1. Si–N bond-breaking reaction between H₃PO₄ and Si(OH)₃-NHSiF₃ (silicon nitride in the cluster approximation) under aqueous conditions, 3 further explicit waters, etchant at 1 mol/L, associative path: ωB97M-V/SMD//B3LYP-D4 (remark: this method missed its lab check; ωB97M-V's Si-N barriers are far below those from measured etch rates) gas-phase electronic contribution to ΔG‡ at 25 °C -35.2 kJ/mol, solvation part of ΔG_act (continuum model, T = 25 °C) 31.9 kJ/mol, vibrational zero-point term in the activation Gibbs energy at T = 25 °C 9.5 kJ/mol, finite-temperature enthalpy correction to the Gibbs free energy barrier (without ZPVE) at 25 °C -5.1 kJ/mol, −TΔS contribution to ΔG‡ at 25 °C 68.6 kJ/mol
2. the gas-phase dissociation styrene → Ph + C2H3: CCSD(T)//ωB97X-D3(BJ) (remark: not checked against measurements) ΔE_diss(0 K) 4.94 eV
3. the reaction CHNC* → CH* + CN* on Mo(111): r2SCAN+rVV10//rev-vdW-DF2 (remark: not checked against measurements) ΔrE for separately adsorbed species -1.08 eV
4. surface reaction Ti(NH₃)F₄_ads → TiF₄_ads + NH₃_ads at the N/Ti-terminated (100) surface of TiN: harmonic transition-state theory on optB88-vdW//rev-vdW-DF2 (remark: the same calculation in rev-vdW-DF2 missed its lab check on barriers; a lower minimum than the products' lies just after the saddle) common logarithm of the rate constant of the back reaction in s⁻¹ per site, at 300 °C and unit coverages 4.8
5. gallium zinc oxide (amorphous, 5 Ga per 1 Zn), O atom (neighbours Ga at 1.86 Å (which has 3 O), Ga at 1.96 Å (5 O), Ga at 2.05 Å (6 O), Ga at 2.19 Å (5 O); 2.83 Å from the defect) at an O vacancy (charge +1; the missing O was bonded to 3 Ga; nearest metals Ga at 1.8 Å, Ga at 2.0 Å, Ga at 2.3 Å, Ga at 3.2 Å and Ga at 3.7 Å): HSE06 on r2SCAN geometries (remark: not checked against measurements; a learned potential made the glass; this form is never the stable one in HSE06) oxygen-17 isotropic hyperfine coupling (HFC) -63.9 MHz, oxygen-17 principal hyperfine parameter A of smallest magnitude -54.5 MHz, intermediate-magnitude principal component of the oxygen-17 hyperfine interaction -54.7 MHz, principal ¹⁷O hyperfine coupling constant of largest magnitude -82.4 MHz
6. 180° domain wall of (010) orientation in HfO₂ in its polar orthorhombic Pca2_1 structure, with the tetragonal pattern reversed and the polar layers in register, which is locally Pbca, strained across the polar axis by -3% along a and 0% along b: r²SCAN (remark: not checked against measurements) wall polarization change ΔP, with oxygen crossing the cation layer 136.6 μC/cm2
7. MnP-type nickel monosilicide, chromium replacing nickel (CrNi): PBEsol (remark: not checked against measurements) formation energy change ΔE_form for a -1.5% hydrostatic change in cell volume 51 meV, formation energy change ΔE_form for a +1.5% hydrostatic change in cell volume -51 meV, ΔEf at -2% biaxial strain in the (001) plane -93 meV, ΔEf at +2% biaxial strain in the (001) plane 17 meV, ΔE^f (σ ∥ [100], ε = -1%) 37 meV, ΔE^f (σ ∥ [100], ε = +1%) -40 meV
8. gas-phase dissociative electron attachment e⁻ + GaMe2(NiPr2) → GaMe(NiPr2) + CH3⁻: PBE0-D3(BJ)//ωB97X-D3(BJ) (remark: not checked against measurements) 0 K thermochemical threshold energy 3.24 eV